DFT results

a free-standing (112) film of 8 cation layers cut from tetragonal (P42/nmc) HfO2, indexed on a 3.6 × 3.6 × 5.2 Å cell, with 2 H2O taken up on each face per 36 Å² cell by r2SCAN on r2SCAN+rVV10 geometries (remark: not checked against measurements; it may have no barrier to the lower form; only metastable) => energy relative to the bulk monoclinic (P21/c) phase and free H2O at 0 K 163.7 meV per cation